Calculated properties

crystal & symmetry & case & method & remark & ⁹¹Zr dipolar hyperfine term T (A∥ = a$_{iso}$ + 2T) [MHz] \\
\hline
monoclinic ZrO2 & P21/c & Ga on Zr's site next to N on O's site, charge +3, spin 1/2, on the O site with 3 Zr at a mean 2.09 Å, about C1 symmetry, nucleus: Zr with 7 O at 2.03 to 2.43 Å, 3.44 Å from the atom with the most spin & HSE06 & the isotropic part lacks core polarization & -1.12 \\